Calculated properties

* Ti4MoTe4 (I4/m): PBEsol total magnetic moment per atom 0.00 μ_B/atom
* tetragonal SrRuO4 (strontium ruthenium oxide) (I41/a): r²SCAN+U atomic volume 14.6 A^3/atom
* Ta3CoAl2C (Fd-3m): r2SCAN ratio of the second-largest to the largest principal plasma energy 1, solar absorptance of a flat surface 45 %, daylight transmittance at a film thickness of 200 nm 0.00 %, negative of the ratio of the real to the imaginary part of the permittivity at 555 nm 0.02, reflectance (555 nm) 54 %, 555 nm reflectivity contrast between light polarizations 0 points
* rhombohedral NaBa3PdO6 (sodium barium palladium oxide) (R-3c): r2SCAN atomic volume 15.9 A^3/atom
* tetragonal Sr2FeAlO6 (strontium iron aluminum oxide) (P4/mmm): HSE06 calculated band gap 0.00 eV
* cubic Ni-Ru-Al compound NiRu3Al4 (Im-3m), spin-orbit: if heavy: linear response in r²SCAN r2SCAN e-ph coupling parameter λ (incl. SOC correction, if any) 0.15
* ZrPt (Pm-3m): r2SCAN bulk modulus B_0 178 GPa
* monoclinic CaMg5O6 (calcium magnesium oxide) (C2/m): r2SCAN total magnetic moment per atom 0.00 μ_B/atom
* Cu2SnTe3 (Imm2): r2SCAN density 6.06 g cm⁻³, E_hull (compound itself excluded from the hull) 14 meV/atom, cohesive energy per atom 3.15 eV atom⁻¹, Fermi-level density of states 0.07 per eV per atom; vs experiment: Cu2SnTe3 (cubic, F-43m): density = 6.23 g/cm³
* orthorhombic SnB4S7 (Pmn21), gap: HSE06, wavelength: 532, pitch: 239, height: 266: an index that was given by hand (remark: with an index that was given by hand) efficiency of one zone of a flat lens at a wavelength of 532 nm 74.8 %, film n at 532 nm 2.78, thin-film extinction coefficient (k) at λ = 532 nm 0.00
* monoclinic BaTe3O7 (P21/c): Boltzmann equation in r²SCAN r2SCAN BTE coherent share of κ_lat at 300 K 41.61 %, highest-to-lowest directional ratio of lattice thermal conductivity κ_l at 300 K obtained by solving the BTE with r2SCAN force constants 1.41, lowest directional κ_L at 300 K (r2SCAN, phonon BTE) 0.90 W/mK, r2SCAN BTE mode-averaged phonon linewidth normalized by frequency at 300 K 3.94 %, isotropic average of the lattice thermal conductivity tensor at 300 K (Boltzmann transport, r2SCAN meta-GGA) 1.03 W/mK
* cubic MnN (manganese mononitride) (F-43m): r2SCAN atomic volume 11.0 A^3/atom
* CuAu-I-type platinum manganese: revTPSS density 14.69 g cm⁻³, Fermi-level density of states 0.11 per eV per atom
* monoclinic Sn2O3 (tin sesquioxide) (P21/c): HSE06 calculated minimum vertical gap between the valence and conduction bands 2.62 eV
* alpha-beryllium oxide, carriers: electrons: a thermal average over PBEsol's bands (fitted to HSE06's) electron conductivity mass m*_c from the HSE06 band structure 0.594 mₑ
* cubic Hf-Mo-Tc compound HfMoTc2 (Fm-3m): r2SCAN ΔH_f -0.32 eV atom⁻¹
* triclinic Ag2CuSbO4 (P1): HSE06 calculated minimum vertical gap between the valence and conduction bands 1.27 eV, calculated band gap including spin-orbit coupling 0.66 eV, density 6.30 g cm⁻³, E_hull (compound itself excluded from the hull) 246 meV/atom
* pseudobrookite-type iron dititanate: Boltzmann equation in r²SCAN (remark: without scattering by spins) lattice thermal conductivity anisotropy κ_max/κ_min at 300 K (r2SCAN) 1.22, minimum over directions of the r2SCAN lattice thermal conductivity (LTC) at 300 K 6.10 W/mK, isotropic average of the lattice thermal conductivity tensor at 300 K (Boltzmann transport, r2SCAN meta-GGA) 6.83 W/mK
* orthorhombic CrUO4 (chromium uranate) (Pbcn): r2SCAN density 8.04 g cm⁻³, E_hull (compound itself excluded from the hull) -31 meV/atom, cohesive energy per atom 6.49 eV atom⁻¹
* monoclinic BaSrCoN2 (barium strontium cobalt nitride) (C2/m), temperature: 300: HSE06 four-phonon scattering fraction for heat-carrying phonons at 300 K (BTE, HSE06) 11.7 %, phonon mean-free-path at a normalised accumulated thermal conductivity of 0.5 at 300 K (Peierls–Boltzmann equation, HSE06) 6.3 nm
* cubic La3TiO (lanthanum titanium oxide) (Pm-3m): r²SCAN+rVV10 density 6.18 g cm⁻³, E_hull (compound itself excluded from the hull) 131 meV/atom, cohesive energy per atom 5.20 eV atom⁻¹, Fermi-level density of states 0.71 per eV per atom
* cubic Sc-Ag-Ga compound Sc4Ag3Ga (Im-3m): r2SCAN ΔH_f -0.38 eV atom⁻¹
* LiTa3O8 (P21/c): r²SCAN, quasi-harmonic to first order average linear CTE at 300 K (r2SCAN) 8.5 ppm/°C, average linear thermal expansion coefficient from 300 to 1000 K calculated with r2SCAN 10.0 ppm/°C, Grüneisen γ (300 K, r²SCAN) 1.09, r2SCAN thermal pressure coefficient at 300 K 2.95 MPa/K
* cubic ordered Mg0.75Hg0.25Te (P-43m): Boltzmann equation in r²SCAN r2SCAN BTE coherent share of κ_lat at 300 K 3.33 %, highest-to-lowest directional ratio of lattice thermal conductivity κ_l at 300 K obtained by solving the BTE with r2SCAN force constants 1.00, lowest directional κ_L at 300 K (r2SCAN, phonon BTE) 2.54 W/mK, r2SCAN BTE mode-averaged phonon linewidth normalized by frequency at 300 K 1.79 %, average κ_L (r2SCAN, 300 K) 2.5 W/mK